Simulation summary

Task: estimate the HSE06 result for trigonal Zn₂SrN₂ in P3̄m1, No. 164.
Answer: assured DOS mass md* for electrons from HSE06 0.17 m_e, HSE06 hole complexity factor 2.5, valence-band DOS effective mass md* from HSE06 1.40 m_e, mh* in the lightest direction (HSE06) 0.62 m_e, largest eigenvalue of the HSE06 hole effective mass tensor 1.32 m_e and HSE06 minimum direct VB1–VB2 splitting near the VBM 0.00 eV